crystal	space group	theory	mean density of states in a window of roughly ±0.2 eV centred on E_F [states/eV per atom]	spin polarisation near the Fermi level [%]	highest spin moment of any atom [μB]
Ni7Pd3	C2/m, No. 12	DFT (r2SCAN)	1.203	-78.03	0.921